Calculated properties

ωB97X-D3(BJ) run on the gas-phase protolysis SiF(OCH3)3 + CH3OH → Si(OCH3)4 + HF finished: newly formed Si–O bond distance in product 1 = 1.63 Å, Mayer bond order of the new Si-O bond in the first product = 1.21, Si Hirshfeld charge (first product) = 0.55 e, r(H–F) for the bond formed in the second product = 0.93 Å, H–F Mayer bond order in the second product (new bond) = 0.97
rev-vdW-DF2 run on hydroxylated α-cristobalite SiO2(101) (single silanols, 4.9 OH/nm²), band of the O-C stretch of CH bonded to two C and O (mixed with the Si-O stretch of OH bonded to Si; the lower in wavenumber of 2 such; one mode per cell) at the reacting site after the step O-SiMe3* + [AlMe2(OiPr)]2 → O-Al2Me3(OiPr)2* + SiMe4 (earlier: SiMe3(NMe2) binds at O-H and loses NMe2 as HNMe2), 1.6 nm² surface cell (remark: such values missed their lab check in r2SCAN+rVV10; the product may have lower forms) finished: harmonic normal-mode frequency = 937 1/cm
transition-state theory on rev-vdW-DF2 on r²SCAN+rVV10 geometries run on single F atom on free-standing 1H-WSe2 (monolayer), two Se vacancies, one per face, at the shortest possible distance (remark: not checked against measurements; bonds of the sheet break open; only between two bound sites, not for getting free; leaving the opening costs more; rough, by a factor of ten or more; no tunnelling) finished: decadic logarithm of the rate coefficient in s⁻¹ for surmounting the through-sheet barrier from the landing site at 25 °C = -23.3, decadic logarithm of the rate coefficient in s⁻¹ for surmounting the through-sheet barrier from the landing site at 400 °C = -3.1
HISS run on an O vacancy with added Cl near the interface of amorphous SiO2 on amorphous InGaZnO4, 5.6 Å into the amorphous SiO2 from interface 1 (remark: one site in one model; a lower state of another sort isn't counted; not checked against measurements) finished: Eb(Cl) at EF = EV of a-InGaZnO4 (vs. free Cl atom, Eb > 0 means bound) = 0.81 eV, binding energy of Cl relative to a free Cl atom (positive if bound), Fermi level at midgap of amorphous InGaZnO4 = 2.59 eV, binding energy Eb referenced to an isolated Cl atom, positive for a bound state, for the Fermi level at the conduction band minimum of amorphous InGaZnO4 = 4.36 eV
DFT (PBEsol) run on Br segregated at the Σ5 (310)[001] symmetric tilt grain boundary in bcc Mo, solute concentration at the boundary of 1 atom/0.78 nm² (remark: only its sign in r2SCAN was checked against measurements) finished: free-surface minus interface segregation energy per solute atom (Rice-Wang, negative = embrittling), with the solute at its as-cleaved surface site = -4.27 eV
r²SCAN+rVV10 run on Re monomer on Pt(111), unreacted with the surface (remark: this method missed its lab check; the program warned about an electronic state) finished: Eb = E_slab + E_atom − E_slab+atom = 5.21 eV
B3LYP-D4/C-PCM run on the first intermediate in the aqueous cleavage of the Si-O bond of Si(OH)3-OSi(OH)2F (a cluster model of SiO2) by HF with H3O⁺, 3 further explicit waters, etchant at 1 mol/L, its parts already together, associative path; at this point: adduct finished: Si–O distance to the leaving group = 1.639 Å, Si–F bond distance (new bond) = 1.705 Å, angle between the newly bound group and the leaving group at the reaction center = 93 deg
hybrid DFT (HSE06) run on wurtzite AlN [P63mc], Ti on Al's site next to Zn on Al's site, charge +1, spin 1/2, about Cs symmetry, nucleus: Zn with 4 N at 1.95 to 2.21 Å, part of the defect, 2.21 Å from the atom with the most spin (remark: the isotropic part lacks core polarization) finished: isotropic hyperfine coupling constant of ⁶⁷Zn = -57.3 MHz, axial hyperfine parameter b(⁶⁷Zn) (where A∥ = a + 2b) = 8.79 MHz
HSE06 ΔSCF on r²SCAN+rVV10 geometries run on β-Si3N4 (0001) surface without adsorbates, surface N atom (bonded to 2 Si, and to C of the adsorbate; 0.3 Å below the adsorbate-free surface's top heavy atom) beside intact adsorbed C2H4, surface coverage 0.67 nm⁻² (remark: its lab check passed, but had no case like this; the surface is metastable, as it has a lower form) finished: EB(N 1s) (adsorbate-free surface E_vac = 0, calibrated to one experimental line) = 404.11 eV, XPS chemical shift of N 1s from the substrate component = 1.45 eV
harmonic transition-state theory on RPBE//rev-vdW-DF2 run on reaction Co(tmeda)Cl2* → Co(CH3N(CH2)CH2CH2N(CH3)CH3)Cl2* + H* on Si-terminated CoSi2(111) precovered with 2.7 N(CH3)2 per nm², 1.49 nm² cell, tmeda: tetramethylethylenediamine (remark: may be too fast, as any rise to the separated fragments isn't counted; further bonds break past the saddle) finished: log10(sr) at 300 °C, with sr the reactive sticking coefficient without blocking by the layer = -34.1
r²SCAN+rVV10 run on bare Ir(111) slab, C atom (in C10H9Co2O4; bonded to C, and to 3 Ir of the surface) of reacted dicobalt hexacarbonyl tert-butylacetylene (split into C10H9Co2O4 (on Ir), 2 × CO (on Ir) and H (on Ir)), surface coverage 0.63 nm⁻² (remark: other products may be lower) finished: bonded C–C distance = 1.41 Å, min. C-Ir bond length (to surface) = 2.03 Å, longest C–Ir bond length to the surface = 2.09 Å, height h above the top non-H atom of the adsorbate-free slab = 1.4 Å
ωB97X-D3(BJ) run on gas-phase protolysis Pt(CH3)2(cod) + CH3SH → Pt(CH3S)(CH3)(cod) + CH4, cod: 1,5-cyclooctadiene finished: Pt–C bond distance (reacting bond, first reactant) = 2.06 Å, BO_Mayer(Pt–C) of the reacting bond in reactant 1 = 0.93, Hirshfeld charge q_Pt in reactant 1 = 0.36 e, H–S bond length (reacting bond, second reactant) = 1.34 Å, second-reactant Mayer bond order for the H–S bond that undergoes reaction = 0.98
CCSD(T) with measured sublimation enthalpies run on reaction Rh(acac)(cod)(g) + 3/4 (CH3)3CNH2(g) → Rh(s) + 15/4 CH3CHCH2(g) + 2 CH2CO(g) + 3/4 HCN(g), acac: acetylacetonate, cod: 1,5-cyclooctadiene finished: enthalpy change of the reaction at 298 K = 4.61 eV
DFT (LDA) run on wurtzite AlN with Ca on 16.7% of the cation sites and Si on 16.7% of the cation sites, (0001) film at +2% biaxial strain, one quasi-random Al32Ca8Si8N48 cell, uniform polarization reversal through the layered hexagonal structure (remark: the same calculation in r2SCAN+rVV10 missed its lab check; real films switch at far lower fields) finished: Ec (intrinsic, max. path slope, forward) = 31.4 MV/cm, backward-switching intrinsic Ec, from the steepest gradient of the energy–polarization path = 31.9 MV/cm
hybrid DFT (HSE06) run on nitrogen substituting for oxygen near the interface of amorphous HfO2 on amorphous InGaZn4O7, distance to interface 2 = 0.7 Å, in a-HfO2, Hf coordination number 3 (remark: one site in one model; the defect moves or rebonds away from this site; not converged with the cell's size; its depth differs with its charge; this method missed its lab check; includes rebonding) finished: mass-weighted displacement ΔQ between charge states +4 and -1 = 29.9 amu^½ Å
hybrid DFT (HSE06) run on near-interfacial V_Si center in a HfO2-on-Si(001) stack, 3.0 Å into the Si from interface 2, the lower (001) face of Si against HfO2, at a site bonded to 4 Si (remark: one site in one model; a nearby site is lower; a lower state of another sort isn't counted; not converged with the cell's size; a broken-symmetry spin state; this method missed its lab check; includes rebonding) finished: vertical transition level relative to the Si valence band maximum, q = +1 → 0 = 0.81 eV, lattice relaxation energy following the vertical +1 → 0 transition = 0.54 eV, vertical transition level relative to the Si valence band maximum, q = 0 → +1 = -0.09 eV, lattice relaxation energy following the vertical 0 → +1 transition = 0.36 eV, mass-weighted displacement ΔQ between charge states +1 and 0 = 8.2 amu^½ Å